First-principles data

Compound & Symmetry & System & Theory & Remark & Result \\
\hline
Sn$_4$SiGe$_3$ & Pmm2 & neutral Ge-site vacancy (next to 2 Ge and 2 Sn), 32 atoms/cell & revTPSS & - & density of states within about 0.4 eV of the Fermi energy 0.235 states/eV per atom \\
TiIrRhIn & I-4m2 & Sn substituting for In, 1 in 8 & SCAN+rVV10 & - & density of states within about 0.4 eV of the Fermi energy 0.320 states/eV per atom \\
Ba$_3$CoC$_4$ & P-1 & - & GGA-PBEsol & - & density of states within about 0.4 eV of the Fermi energy 0.461 states/eV per atom \\
Ag$_2$HgSiSe$_3$Te & Cm & - & GGA-PBEsol & - & density of states within about 0.4 eV of the Fermi energy 0.151 states/eV per atom \\
YAl$_6$ & P4/nbm & neutral Y-on-Al antisite (5-fold site), 28 atoms/cell & GAM & - & density of states within about 0.4 eV of the Fermi energy 0.402 states/eV per atom \\
RuWO$_5$ & Amm2 & S atom occupying an O lattice site (next to 2 Ru and 1 W), site fraction 1/20 & AM05 & doubtful: the cells may differ in a second way, such as a distortion that only some of them made, so their differences needn't come from the stated change & density of states within about 0.4 eV of the Fermi energy 0.244 states/eV per atom \\
Sc$_4$B$_7$C & Pmm2 & middle dopant–dopant configuration & GGA-PBEsol & - & density of states within about 0.4 eV of the Fermi energy 0.278 states/eV per atom; pair binding energy (negative = bound) 0.100 eV \\
Y3AlN & Pm-3m & - & HISS & - & density of states within about 0.4 eV of the Fermi energy 0.343 states/eV per atom \\
ScSe & P6$_3$/mmc & neutral B interstitial defect, 36 atoms/cell & r²SCAN & - & density of states within about 0.4 eV of the Fermi energy 0.620 states/eV per atom \\
Mn2Al3Ga3 & C222 & - & BLYP & - & density of states within about 0.4 eV of the Fermi energy 0.420 states/eV per atom; electron spin polarization in an energy window around E$_F$ 33.76 %; highest spin moment of any atom 2.129 μ_B \\
Mg$_3$NbIr$_4$ & P4/mmm & Pb atom occupying a Mg lattice site (site 3 of 3), site fraction 1/12 & MS1 & - & density of states within about 0.4 eV of the Fermi energy 0.188 states/eV per atom \\
SnGe & R3m & neutral Sn vacancy (site 5 of 7), 42-atom cell & GGA-PBEsol & - & density of states within about 0.4 eV of the Fermi energy 0.237 states/eV per atom \\
La16SiSb11Bi4 & I-42m & - & HSE06 & - & density of states within about 0.4 eV of the Fermi energy 0.244 states/eV per atom \\
Y$_2$ZnAl$_3$ & Fmmm & neutral Zn-site vacancy, 36 atoms/cell & GGA-PBEsol & - & density of states within about 0.4 eV of the Fermi energy 0.541 states/eV per atom \\
WIr$_3$ & Pm-3m & neutral O interstitial defect, 32 atoms/cell & GGA-PBEsol & - & density of states within about 0.4 eV of the Fermi energy 0.688 states/eV per atom \\
CaTa2Ru3 & P4/mmm & - & r2SCAN+SOC & - & density of states within about 0.4 eV of the Fermi energy 0.496 states/eV per atom \\